DFT results

According to DFT-LDA, As₂Sn₂Te₅ (P-3m1, trigonal) (+1% biaxial strain in the (0001) plane) (remark: without LO-TO splitting) has a maximum zone-center phonon frequency (no LO-TO splitting) of 178 1/cm.
According to EAM (force field), Al₃Fe₅ (Im-3m, cubic) (remark: without LO-TO splitting) has a maximum zone-center phonon frequency (no LO-TO splitting) of 361 1/cm.
According to MEAM (force field), delta-Al3Ni2 (P-3m1) (+1.5% shear strain between [0001] and [11-20]) (remark: without LO-TO splitting) has a maximum zone-center phonon frequency (no LO-TO splitting) of 420 1/cm.
At the PET-OMAD-S (machine-learned potential) level, AlInN₃Sc (P-3m1, trigonal) (remark: without LO-TO splitting) shows a maximum zone-center phonon frequency (no LO-TO splitting) of 683 1/cm.